Computed values

Q: What does r2SCAN give for cubic Ca6HfS8 (space group Fm-3m)?
A: The band strength A of the most intense infrared absorption is 3205 km/mol per formula unit, the summed intensity of all IR-active modes per unit volume is 18.73 km/mol per Å³, the strength of the most intense infrared absorption line normalised to the summed strength of all lines is 47 % and the highest Γ-point phonon frequency without LO–TO splitting is 309 cm-1.